Q: What does HSE06+D3(BJ) give for a neutral As vacancy in As (space group P-3m1) (36-atom cell, from the pure elements) (remark: doubtful: it includes the strain energy of another functional's geometry)?
A: The E_f is 2.41 eV.

Task: estimate the HSE06 result for the (100) facet of ScAgGa (space group Immm) (6.7 Å film).
Answer: vacuum work function 4.20 eV